RPBE predicts that one Pd adatom at the triangular-microfaceted B step of the Rh(111) surface has a step attachment energy at the ascending step edge, relative to the terrace (negative if bound to the step) of -0.584 eV. r²SCAN+rVV10 gives the isolated Pd adatom on Ru(0001) at an A step (square microfacet) (remark: the slab's magnetism may be an artefact) a step attachment energy at the ascending step edge, relative to the terrace (negative if bound to the step) of -0.981 eV.